formula & symmetry & case & functional & orientationally averaged effective hole mass (harmonic average) [m_e] & highest spin moment of any atom [μB] & E(ε) − E(0) [meV per atom] & mean in-plane stress σ∥ (positive = tensile) [GPa] \\
\hline
Tl4MnSnF12 & R-3m & +1% biaxial strain in the (0001) plane, other dimensions held & r2SCAN & 2.221 & 2.770 & -0.154 & 0.490 \\